Calculated properties

* LiAgCoF6 in Pc: r²SCAN max. atomic moment 3.00 μB, saturation magnetisation μ_0M_s 0.00 T, energy of the lowest non-ferromagnetic order relative to the ferromagnetic state -10.5 meV per magnetic atom
* NdMn6Sn6 in Immm: r²SCAN V/N 20.2 Å³ per atom
* KB5C in P4/nmm: PBE net magnetic moment μ 0.00 μB/atom
* Cs2CdF4 in I4/mmm: HSE06 calculated energy band gap 6.12 eV
* Hf4Zr2N in C2/m: r²SCAN net magnetic moment μ 0.00 μB/atom
* PbZr3O8 in P1: HSE06 calculated smallest valence-to-conduction band separation at the same k-point 3.44 eV
* TiNbC2 in R-3m: r²SCAN net magnetic moment μ 0.00 μB/atom
* KNbB2O6 in Pmn2_1: r²SCAN mass density 3.06 g/cc, decomposition energy (negative if stable) 6 meV atom⁻¹, cohesive energy Ec 6.37 eV/atom
* NaVMoCl6 in R3: r2SCAN+U enthalpy of formation -1.51 eV/atom
* TiNbInB2 in P3m1, no spin: PBE enthalpy of formation -0.66 eV/atom
* L21 Ni2TaAl: PBE B0 193 GPa
* (P3N3Cl6)(Cl2) in P1: r2SCAN+D4 V/N 25.0 Å³ per atom